Calculated properties

| formula | case | functional | remark | result |
|---|---|---|---|---|
| O vacancy–NH complex near the amorphous SiO₂/amorphous InGaZnO₄ interface (model 2) | a-InGaZnO₄ side of interface 2, d = 1.3 Å | HSE06 | one site in one model; one charge is only metastable; the glass itself may hold the carrier; the passivant doesn't stay bonded at the defect; the defect moves or rebonds away from this site; includes a wider rearrangement of the stack; an unsure charge correction; this method missed its lab check | +5/+4 trap level above the valence band edge of amorphous InGaZnO₄ 3.03 eV |
| N on O's site with added H near the interface of amorphous Al2O3 on amorphous InGaZnO4 | 6.5 Å into the amorphous InGaZnO4 from interface 1 | r2SCAN | one site in one model; a metastable level in HSE06; the glass itself may hold the carrier; the passivant doesn't stay bonded at the defect; includes a wider rearrangement of the stack; an unsure charge correction; its depth differs with its charge; the same calculation in HSE06 missed its lab check | +6/+5 trap level above the valence band edge of amorphous InGaZnO₄ 1.42 eV; +5/+4 trap level above the valence band edge of amorphous InGaZnO₄ 0.73 eV |